Relaxed structures from a DFT study of randomly placed Ti atoms on Al sites in RuAl (Pm-3m); 11.8 per 100 lattice sites, or 24% of the Al sites

They can include metastable forms, forms that only their symmetry keeps from distorting, and reference structures, such as a clean host or a free molecule. Many lattices were held, and may come from another functional. Learned potentials proposed many of the starting structures, and made any amorphous part.

A periodic cell (81 Al, 106 Ru and 25 Ti atoms), relaxed in PBEsol with the lattice free:
212
Lattice="-0.0027 -11.9804 5.9931 2.9902 -5.9821 -11.9712 14.9645 2.9968 2.9932" pbc="T T T"
Al 4.498 -7.466 -10.468
Ru 2.995 -8.974 -8.992
Ru 5.996 -8.984 -8.99
Ru 2.983 -5.984 -8.999
Ru 5.998 -5.976 -8.983
Ru 8.969 -5.977 -8.976
Ru 11.987 -5.978 -8.98
Al 4.498 -13.496 -7.475
Al 4.488 -10.476 -7.49
Al 7.482 -10.488 -7.497
Ti 4.502 -7.481 -7.498
Al 7.481 -7.477 -7.49
Al 10.477 -7.487 -7.519
Al 13.464 -7.472 -7.479
Al 4.482 -4.493 -7.489
Al 7.484 -4.496 -7.479
Al 10.49 -4.485 -7.497
Al 13.463 -4.49 -7.484
Al 16.452 -4.493 -7.501
Ru 2.997 -17.942 -5.951
Ru 2.998 -14.976 -5.96
Ru 5.986 -14.964 -5.973
Ru 2.995 -11.987 -5.991
Ru 5.993 -11.978 -5.983
Ru 8.947 -11.974 -5.978
Ru 11.979 -11.995 -5.997
Ru 2.996 -8.977 -5.984
Ru 5.999 -8.997 -6.004
Ru 8.982 -8.988 -5.992
Ru 11.964 -8.96 -5.991
Ru 14.953 -8.986 -5.985
Ru 2.97 -5.979 -5.969
Ru 5.999 -5.981 -5.981
Ru 8.993 -5.993 -5.999
Ru 11.964 -5.994 -5.991
Ru 14.96 -5.976 -5.988
Ru 2.971 -2.99 -5.977
Ru 5.998 -3.005 -5.983
Ru 8.982 -2.98 -5.995
Ru 11.976 -2.998 -5.995
Ru 14.955 -3.003 -6
Al 4.506 -16.461 -4.466
Al 7.482 -16.455 -4.479
Al 10.482 -16.45 -4.477
Al 4.5 -13.461 -4.47
Al 7.479 -13.49 -4.476
Ti 10.456 -13.473 -4.484
Al 13.461 -13.473 -4.477
Ti 4.506 -10.485 -4.476
Al 7.477 -10.468 -4.483
Al 10.483 -10.495 -4.489
Ti 13.423 -10.48 -4.483
Ti 16.48 -10.518 -4.517
Al 4.5 -7.493 -4.485
Ti 7.492 -7.523 -4.488
Al 10.465 -7.476 -4.491
Al 13.468 -7.474 -4.502
Ti 16.452 -7.458 -4.458
Ti 1.435 -4.469 -4.463
Ti 4.486 -4.483 -4.511
Ti 7.544 -4.491 -4.477
Al 10.488 -4.484 -4.489
Al 13.446 -4.489 -4.497
Al 16.453 -4.477 -4.494
Ti 10.516 -1.505 -4.483
Al 13.456 -1.504 -4.483
Ti 16.442 -1.487 -4.53
Ru 3.004 -14.98 -2.991
Ru 5.989 -14.973 -2.978
Ru 8.961 -14.977 -2.965
Ru 11.983 -14.966 -2.98
Ru 14.948 -14.951 -2.971
Ru 2.972 -11.963 -2.969
Ru 6.016 -11.973 -2.977
Ru 8.95 -11.968 -2.981
Ru 11.982 -11.983 -2.974
Ru 14.956 -11.979 -2.987
Ru 2.998 -8.987 -2.968
Ru 5.982 -8.981 -2.964
Ru 8.986 -8.987 -2.988
Ru 11.966 -8.955 -2.996
Ru 14.96 -8.976 -2.993
Ru 2.985 -5.991 -2.989
Ru 5.986 -5.995 -2.988
Ru 8.987 -5.995 -2.982
Ru 11.971 -5.994 -2.997
Ru 14.939 -5.981 -2.993
Ru 2.989 -2.986 -2.989
Ru 5.989 -2.994 -2.979
Ru 8.97 -2.981 -2.972
Ru 11.984 -3.007 -2.967
Ru 14.945 -2.993 -2.983
Ti 4.491 -13.452 -1.501
Al 7.477 -13.475 -1.482
Al 10.476 -13.465 -1.492
Al 13.458 -13.479 -1.475
Al 16.439 -13.464 -1.483
Al 1.475 -10.472 -1.47
Al 4.486 -10.483 -1.48
Al 7.488 -10.454 -1.481
Ti 10.477 -10.467 -1.478
Ti 16.458 -10.484 -1.459
Al 13.463 -10.45 -1.5
Al 1.489 -7.502 -1.49
Al 4.488 -7.484 -1.465
Al 7.492 -7.486 -1.481
Al 10.478 -7.487 -1.468
Al 13.456 -7.471 -1.483
Al 16.455 -7.479 -1.486
Al 1.49 -4.492 -1.489
Al 7.476 -4.508 -1.487
Al 10.479 -4.515 -1.495
Al 13.458 -4.512 -1.472
Ti 16.444 -4.537 -1.493
Al 1.497 -1.464 -1.489
Ti 4.482 -1.451 -1.472
Al 7.478 -1.467 -1.477
Al 10.486 -1.493 -1.504
Al 13.458 -1.49 -1.484
Ti 4.478 -4.524 -1.446
Ru 2.988 -11.981 0.006
Ru 5.988 -11.951 0.009
Ru 8.964 -11.976 0.012
Ru 11.992 -11.964 -0.002
Ru 14.922 -11.965 0.004
Ru 2.99 -8.981 -0.008
Ru 5.989 -8.981 0.007
Ru 8.971 -8.973 0.022
Ru 11.981 -8.969 0.012
Ru 14.951 -8.967 0.011
Ru 2.969 -5.997 0.013
Ru 6.002 -5.996 0.02
Ru 8.967 -5.983 0.004
Ru 11.971 -5.988 0.007
Ru 14.947 -6 0.023
Ru 2.984 -2.99 0.012
Ru 5.989 -3.002 0.004
Ru 8.981 -3 -0.019
Ru 11.955 -3.007 -0.014
Ru 14.96 -3.014 0.004
Ru 2.986 0.019 0.016
Ru 5.978 0.024 0.01
Ru 9.008 0.013 -0.007
Ru 11.958 0.014 -0.013
Ru 14.956 0.033 0.009
Al 1.484 -13.455 1.494
Al 4.488 -13.473 1.497
Ti 7.453 -13.43 1.502
Al 1.499 -10.467 1.472
Al 4.471 -10.459 1.494
Al 7.491 -10.459 1.513
Al 10.484 -10.484 1.491
Al 13.454 -10.458 1.509
Al 16.443 -10.481 1.496
Al 1.501 -7.511 1.507
Al 4.467 -7.494 1.488
Al 7.484 -7.485 1.508
Al 10.489 -7.474 1.49
Al 13.454 -7.476 1.534
Al 1.501 -4.498 1.5
Al 4.485 -4.514 1.492
Al 7.493 -4.485 1.518
Al 10.469 -4.509 1.484
Al 13.447 -4.498 1.512
Al 4.491 -1.488 1.488
Ti 7.499 -1.496 1.511
Al 10.479 -1.503 1.487
Ti 13.456 -1.514 1.458
Al 10.483 1.513 1.497
Ti 13.451 1.556 1.514
Ru 2.985 -11.973 2.98
Ru 5.966 -11.956 2.987
Ru 8.991 -11.976 2.997
Ru 11.985 -11.962 3.019
Ru 14.943 -11.964 2.999
Ru 2.987 -8.985 2.998
Ru 5.977 -8.977 2.984
Ru 8.989 -8.972 2.982
Ru 11.959 -8.987 2.994
Ru 14.961 -8.989 2.995
Ru 0.014 -5.992 3
Ru 2.983 -5.991 3.002
Ru 5.974 -6.002 2.985
Ru 8.982 -5.998 2.994
Ru 11.96 -5.977 3.008
Ru 14.953 -5.974 3.001
Ru 5.957 -2.995 2.986
Ru 9.015 -2.997 2.996
Ru 11.955 -3.008 3.001
Ru 14.971 -3.003 2.996
Ru 11.957 -0.006 2.983
Ru 14.978 0.002 2.987
Al 1.502 -10.484 4.496
Al 4.467 -10.471 4.485
Ti 7.482 -10.463 4.499
Al 10.473 -10.459 4.479
Al 13.461 -10.443 4.514
Al 4.482 -7.495 4.476
Al 7.467 -7.496 4.494
Al 10.471 -7.489 4.464
Al 13.465 -7.492 4.476
Ti 7.482 -4.503 4.464
Al 10.465 -4.507 4.498
Al 13.47 -4.494 4.495
Ti 13.462 -1.501 4.48
Ru 5.962 -8.99 5.984
Ru 9.002 -8.978 5.991
Ru 11.946 -8.959 5.982
Ru 14.98 -8.964 5.979
Ru 11.96 -6.001 5.986
Ru 14.973 -6.009 5.975
Al 13.475 -7.496 7.488

A periodic cell (81 Al, 106 Ru and 25 Ti atoms), relaxed in PBEsol with the lattice free:
212
Lattice="-2.9973 5.9901 -11.9838 2.9984 -11.9761 -5.9902 -14.9847 -2.9925 0.0007" pbc="T T T"
Ru -14.981 -8.963 -17.96
Al -13.486 -7.478 -16.483
Al -10.479 -7.508 -16.462
Al -7.496 -7.514 -16.478
Al -4.495 -7.495 -16.472
Al -7.489 -4.474 -16.482
Ti -4.491 -4.483 -16.503
Al -1.514 -4.493 -16.475
Ru -12.011 -8.993 -14.99
Ru -8.979 -9.007 -14.988
Ru -15.01 -6.007 -14.987
Ru -11.987 -5.982 -14.994
Ru -8.971 -5.985 -14.994
Ru -6.002 -5.988 -14.986
Ru -3.004 -5.99 -14.999
Ru 0.008 -5.973 -14.985
Ru -15.017 -2.988 -14.978
Ru -11.971 -3.006 -14.98
Ru -8.985 -2.975 -14.99
Ru -5.987 -2.993 -14.995
Ru -2.989 -2.987 -14.976
Al -13.499 -10.463 -13.479
Al -10.506 -10.464 -13.481
Ti -10.474 -7.551 -13.49
Al -13.476 -7.482 -13.487
Al -7.512 -7.493 -13.491
Al -4.491 -7.473 -13.489
Ti -1.48 -7.482 -13.484
Ti -13.529 -4.509 -13.531
Ti -10.446 -4.507 -13.477
Al -7.478 -4.485 -13.477
Al -1.521 -4.514 -13.483
Al -16.495 -1.504 -13.463
Al -13.488 -1.509 -13.47
Ti -7.451 -1.506 -13.452
Al -4.496 -1.507 -13.468
Al -1.5 -1.507 -13.469
Ti -10.502 -1.449 -13.478
Al -7.486 1.502 -13.473
Al -4.501 1.492 -13.477
Ti -4.488 -4.492 -13.449
Ru -12.002 -8.99 -11.967
Ru -8.973 -9.009 -11.963
Ru -6.003 -8.965 -12
Ru -3.008 -8.977 -11.981
Ru 0.029 -8.977 -11.985
Ru -15.003 -6.012 -11.983
Ru -11.986 -6.001 -11.988
Ru -8.975 -5.988 -11.978
Ru -6.006 -6.009 -11.98
Ru -2.994 -6.002 -11.956
Ru 0.009 -5.97 -11.978
Ru -14.991 -2.995 -11.975
Ru -11.988 -3.007 -11.983
Ru -8.989 -2.982 -11.97
Ru -2.981 -2.987 -11.96
Ru -14.997 0.017 -12.001
Ru -11.992 0.034 -11.987
Ru -8.983 0.006 -11.98
Ru -5.978 0.018 -11.969
Ru -2.992 -0.005 -11.982
Ru -14.994 3.002 -11.979
Ru -11.988 2.987 -11.991
Ru -8.999 2.987 -11.979
Ru -5.996 2.996 -11.981
Ru -2.984 2.979 -11.98
Ru -5.996 -2.995 -11.946
Al -13.489 -10.48 -10.473
Al -10.503 -10.471 -10.463
Al -7.482 -10.48 -10.475
Ti -4.536 -10.457 -10.507
Al -13.491 -7.49 -10.481
Al -10.471 -7.499 -10.495
Al -7.492 -7.484 -10.473
Al -4.507 -7.486 -10.481
Al -1.476 -7.486 -10.488
Ti -13.501 -4.533 -10.505
Al -10.486 -4.51 -10.489
Al -7.475 -4.506 -10.471
Al -4.501 -4.511 -10.476
Al -1.507 -4.51 -10.475
Al -16.473 -1.493 -10.485
Al -10.489 -1.473 -10.49
Al -7.482 -1.476 -10.47
Al -4.492 -1.484 -10.478
Al -1.496 -1.493 -10.468
Ti -13.495 -1.438 -10.484
Al -16.499 1.496 -10.494
Al -13.509 1.512 -10.491
Al -10.481 1.502 -10.484
Al -7.492 1.507 -10.485
Al -4.487 1.507 -10.485
Al -4.481 4.481 -10.486
Ru -11.999 -11.995 -8.998
Ru -8.988 -11.971 -8.98
Ru -5.981 -11.972 -8.964
Ru -11.997 -8.958 -8.999
Ru -8.973 -8.977 -8.994
Ru -6.002 -8.979 -8.982
Ru -2.996 -8.976 -8.996
Ru 0.006 -8.979 -8.973
Ru -11.966 -6.003 -8.982
Ru -9.002 -5.984 -8.986
Ru -5.991 -5.998 -8.988
Ru -2.995 -6.004 -8.989
Ru 0.001 -5.988 -8.988
Ru -14.98 -2.989 -8.983
Ru -11.985 -3.007 -9.013
Ru -8.988 -3.005 -9.006
Ru -5.988 -2.988 -8.994
Ru -3.002 -3.01 -9.003
Ru -0.006 -3.007 -8.973
Ru -14.997 0.014 -8.976
Ru -11.994 0.033 -8.985
Ru -8.982 0.017 -8.996
Ru -5.99 0.017 -8.988
Ru -3.001 0.022 -8.995
Ru -8.988 2.999 -8.984
Ru -5.997 2.992 -8.994
Ru -2.983 2.983 -8.994
Al -10.495 -13.443 -7.465
Al -13.467 -10.474 -7.502
Ti -10.503 -10.471 -7.486
Al -7.487 -10.481 -7.478
Al -1.506 -10.479 -7.489
Al 1.496 -10.477 -7.474
Al -13.49 -7.49 -7.505
Al -10.472 -7.513 -7.485
Al -7.489 -7.478 -7.499
Al -4.508 -7.487 -7.503
Al -1.491 -7.47 -7.487
Ti -13.457 -4.487 -7.486
Al -10.475 -4.487 -7.489
Al -7.474 -4.493 -7.504
Al -4.5 -4.5 -7.503
Al -1.515 -4.511 -7.485
Al -13.488 -1.479 -7.504
Ti -10.486 -1.489 -7.541
Al -7.492 -1.494 -7.519
Al -4.488 -1.487 -7.525
Ti -1.541 -1.505 -7.51
Al -10.48 1.507 -7.493
Al -7.487 1.509 -7.5
Al -4.495 1.514 -7.489
Al -1.504 1.503 -7.494
Ti -4.49 -10.459 -7.437
Ru -12.009 -11.985 -5.98
Ru -8.974 -11.985 -5.971
Ru -6 -11.986 -5.971
Ru -3.011 -11.99 -5.969
Ru 0.008 -11.984 -5.993
Ru -12.014 -8.971 -5.998
Ru -8.956 -8.976 -5.978
Ru -6.011 -8.956 -5.965
Ru -2.994 -8.952 -5.99
Ru 0.011 -8.972 -6.007
Ru -11.987 -5.996 -5.988
Ru -8.987 -5.987 -5.995
Ru -5.985 -5.997 -6.002
Ru -3.007 -6 -6
Ru 0.017 -5.987 -6.003
Ru -14.979 -2.983 -5.993
Ru -11.991 -2.975 -5.979
Ru -8.984 -2.98 -5.999
Ru -5.976 -2.971 -6.009
Ru -3.021 -2.991 -5.993
Ru 0.011 -2.993 -6.005
Ru -14.986 0 -5.991
Ru -11.994 0.014 -6
Ru -8.995 -0.003 -6.017
Ru -5.998 -0.005 -6.001
Ru -2.997 0.001 -5.993
Al -10.509 -10.481 -4.516
Al -7.484 -10.489 -4.493
Al -13.495 -7.484 -4.494
Ti -10.488 -7.534 -4.499
Al -7.49 -7.455 -4.483
Al -4.49 -7.47 -4.491
Al -1.478 -7.467 -4.49
Al 1.499 -7.486 -4.499
Ti -10.502 -4.485 -4.496
Ti -7.448 -4.493 -4.511
Al -4.492 -4.502 -4.503
Ti -1.495 -4.501 -4.501
Al -13.476 -1.475 -4.492
Al -7.494 -1.501 -4.502
Al -4.493 -1.484 -4.492
Al -1.5 -1.507 -4.497
Ti -10.483 -1.445 -4.466
Ti -4.476 1.511 -4.503
Al -1.507 1.505 -4.499
Ti -13.538 -4.482 -4.438
Ru -11.993 -5.995 -2.976
Ru -9.005 -5.973 -2.994
Ru -5.973 -5.987 -2.988
Ru -2.991 -5.987 -2.994
Ru 0.011 -5.996 -2.976
Ru -14.986 -2.957 -2.99
Ru -11.998 -2.979 -2.973
Ru -8.979 -2.989 -2.985
Ru -5.99 -2.986 -3.001
Ru -3.008 -2.988 -2.995
Ru 0.011 -3.008 -2.982
Ru -6.019 0.002 -3.013
Ru -2.981 -0.005 -2.992
Al -13.5 -4.475 -1.478
Al -10.5 -4.473 -1.491
Al -7.475 -4.481 -1.501
Al -10.496 -1.496 -1.476
Al -7.492 -1.497 -1.48
Ti -4.518 -1.487 -1.483
Ti -1.46 -1.508 -1.485

A periodic cell (81 Al, 106 Ru and 25 Ti atoms), relaxed in PBEsol with the lattice free:
212
Lattice="0.0006 -5.9842 11.9764 -8.9854 8.9778 5.9886 -11.9832 -8.9791 -2.9962" pbc="T T T"
Ti -13.437 -7.524 -1.498
Al -10.482 -7.487 -1.5
Ru -11.962 -8.996 0.02
Ru -14.972 -5.987 0.024
Ru -11.978 -5.987 0.004
Ru -8.972 -5.996 0.004
Ru -8.969 -2.971 0.004
Ru -5.987 -2.981 -0.004
Al -13.479 -7.505 1.493
Al -10.472 -7.49 1.504
Al -16.492 -4.466 1.511
Al -13.469 -4.469 1.489
Ti -10.47 -4.47 1.491
Al -7.485 -4.471 1.506
Al -4.496 -4.469 1.488
Al -13.485 -1.48 1.485
Al -10.479 -1.5 1.495
Al -7.488 -1.483 1.501
Al -4.497 -1.482 1.503
Al -1.51 -1.501 1.513
Ti -4.479 1.471 1.527
Ru -11.976 -8.992 2.979
Ru -8.966 -8.993 2.983
Ru -14.977 -5.987 2.969
Ru -11.984 -5.987 2.987
Ru -8.98 -5.982 2.993
Ru -5.97 -5.997 2.975
Ru -17.975 -2.959 2.994
Ru -14.954 -2.983 2.978
Ru -11.997 -2.981 2.993
Ru -8.988 -2.979 3.002
Ru -5.98 -2.976 2.976
Ru -3.013 -2.987 3.005
Ru -17.957 -0.011 3.009
Ru -14.989 -0.005 2.981
Ru -11.972 -0.01 2.986
Ru -9.01 -0.019 3.019
Ru -6.004 -0.015 3.012
Ru -2.995 -0.015 3.011
Ru -9.012 2.995 2.994
Ru -5.973 2.988 2.995
Al -13.481 -10.458 4.481
Al -10.476 -10.479 4.49
Ti -13.476 -7.499 4.503
Ti -10.437 -7.515 4.488
Al -7.482 -7.474 4.487
Ti -16.469 -4.451 4.484
Al -13.498 -4.505 4.486
Ti -10.512 -4.454 4.534
Ti -7.434 -4.496 4.485
Al -4.505 -4.478 4.496
Al -19.459 -1.489 4.496
Al -16.448 -1.496 4.5
Al -13.494 -1.47 4.489
Al -10.5 -1.505 4.515
Al -7.492 -1.515 4.493
Al -4.501 -1.506 4.506
Al -1.506 -1.507 4.489
Al -16.459 1.475 4.508
Ti -13.504 1.489 4.485
Al -10.499 1.491 4.493
Al -7.493 1.502 4.467
Al -4.499 1.472 4.504
Al -13.481 4.479 4.481
Ti -10.521 4.506 4.476
Ti -7.473 4.507 4.482
Ru -11.993 -11.956 6
Ru -14.985 -8.994 6.002
Ru -11.977 -8.999 6.007
Ru -8.965 -8.996 6
Ru -14.984 -5.98 6.002
Ru -11.987 -5.989 6.006
Ru -8.985 -5.979 5.999
Ru -5.974 -5.995 6.003
Ru -17.968 -2.963 5.986
Ru -14.956 -2.985 6.003
Ru -12.026 -2.99 5.998
Ru -8.971 -2.996 5.993
Ru -5.979 -2.976 6.01
Ru -2.987 -2.998 5.99
Ru -0.004 -2.983 5.983
Ru -17.973 0.003 5.992
Ru -14.984 -0.01 6.003
Ru -11.983 -0.002 5.989
Ru -8.986 0.006 5.979
Ru -6.02 -0.018 5.975
Ru -2.991 -0.014 5.976
Ru -14.989 3.01 6.001
Ru -11.983 2.993 6.003
Ru -8.994 2.987 5.987
Ru -5.991 2.982 5.982
Ru -11.997 6.003 5.988
Ru -8.985 6.001 5.986
Ru -8.983 8.948 5.987
Al -13.489 -10.469 7.497
Al -10.463 -10.484 7.486
Al -16.484 -7.49 7.463
Al -13.493 -7.491 7.483
Al -10.47 -7.493 7.471
Al -7.482 -7.481 7.474
Al -4.5 -7.494 7.482
Al -16.492 -4.475 7.472
Al -13.489 -4.487 7.512
Al -10.487 -4.482 7.488
Al -7.479 -4.49 7.481
Al -4.484 -4.483 7.492
Al -1.492 -4.484 7.487
Al -19.45 -1.502 7.501
Al -16.463 -1.491 7.478
Al -13.487 -1.485 7.496
Ti -10.481 -1.489 7.487
Al -7.497 -1.492 7.488
Al -4.48 -1.488 7.486
Al -16.459 1.483 7.491
Al -13.49 1.482 7.468
Al -10.505 1.489 7.485
Al -7.477 1.489 7.474
Ti -4.517 1.457 7.479
Ti -10.491 4.505 7.524
Al -7.482 4.504 7.473
Ru -12 -11.953 8.983
Ru -8.941 -11.975 8.983
Ru -15.001 -8.97 8.957
Ru -11.981 -8.972 8.962
Ru -8.966 -8.964 8.96
Ru -5.997 -8.969 8.995
Ru -17.961 -5.993 8.968
Ru -14.999 -5.995 8.952
Ru -11.974 -6.003 8.955
Ru -8.985 -5.98 8.972
Ru -6.003 -5.991 8.961
Ru -2.98 -6.003 8.964
Ru -17.953 -2.982 8.98
Ru -14.99 -2.986 8.973
Ru -11.975 -2.985 8.982
Ru -8.988 -3.015 8.982
Ru -5.997 -2.987 8.959
Ru -2.978 -2.976 8.973
Ru -14.966 0.002 8.988
Ru -12.012 -0.001 8.985
Ru -8.97 0.019 8.967
Ru -6.006 -0.013 8.993
Ru -12.018 2.994 8.98
Ru -8.971 2.969 8.967
Ru -5.994 2.979 8.978
Ru -8.982 6.008 8.981
Ti -10.437 -10.464 10.438
Ti -4.503 -4.505 10.428
Al -7.482 -10.451 10.494
Ti -13.517 -10.431 10.496
Al -16.461 -7.478 10.47
Al -13.498 -7.467 10.466
Al -10.483 -7.492 10.456
Al -7.491 -7.47 10.468
Al -4.502 -7.471 10.461
Ti -19.469 -4.488 10.49
Al -16.473 -4.498 10.467
Ti -13.485 -4.498 10.473
Al -10.499 -4.518 10.466
Al -7.477 -4.493 10.493
Al -1.502 -4.5 10.473
Al -16.459 -1.487 10.474
Al -13.493 -1.515 10.496
Al -10.476 -1.468 10.452
Ti -7.503 -1.51 10.491
Al -4.511 -1.507 10.475
Al -13.482 1.499 10.499
Ti -10.504 1.502 10.467
Al -7.49 1.486 10.506
Al -10.475 4.481 10.474
Ti -7.489 4.508 10.459
Ru -14.994 -8.968 11.995
Ru -11.978 -8.96 11.966
Ru -17.96 -5.991 11.975
Ru -14.995 -5.994 11.98
Ru -11.969 -6.003 11.976
Ru -9.002 -6.001 11.96
Ru -5.992 -5.995 11.975
Ru -2.993 -5.995 11.972
Ru -17.952 -2.98 11.984
Ru -15.008 -2.995 11.977
Ru -11.944 -2.986 11.974
Ru -9.026 -2.991 11.97
Ru -5.968 -2.998 11.995
Ru -2.994 -2.992 11.971
Ru -14.986 0.013 11.964
Ru -11.98 -0.004 11.97
Ru -8.988 -0.002 12.002
Ru -5.982 -0.001 11.989
Ru -11.99 3.004 11.984
Ru -8.986 2.99 11.983
Al -16.483 -7.487 13.479
Ti -19.447 -4.492 13.508
Al -16.476 -4.512 13.463
Al -13.492 -4.495 13.452
Al -10.487 -4.521 13.47
Ti -7.532 -4.509 13.469
Al -16.455 -1.476 13.477
Ti -13.493 -1.501 13.475
Al -10.492 -1.471 13.482
Al -7.486 -1.506 13.482
Al -4.478 -1.494 13.478
Al -10.49 1.5 13.456
Al -7.474 1.515 13.468
Ru -11.971 -3.012 14.945
Ru -5.976 0.01 14.948
Ru -15.008 -2.993 14.968
Ru -11.987 0.03 14.965
Ru -8.985 0.013 14.954
Ru -9 2.982 14.974
Al -7.478 1.501 16.444
Al -10.482 1.488 16.469
